{"compound": "(001) SrTiO₃/CaTiO₃ perovskite SL", "system": "3 and 1 cation planes in turn, stress-free, space group Pmc21, pseudocubic axes a ≤ b, single domain at 0 K and fixed strain", "method": "PBEsol", "remark": "the same calculation in r2SCAN+rVV10 missed its lab check; a very soft mode makes the permittivity uncertain normal to the layers; functionals disagree over twofold along one direction; the cell is polar, so this may be a frozen ferroelectric's response; omits the quantum motion that keeps real SrTiO3 non-polar", "average static dielectric constant": 382, "total (electronic + ionic) out-of-plane dielectric constant": 710, "static dielectric constant along a": 220, "static relative permittivity along the b axis": 220, "c-axis static κ": 710}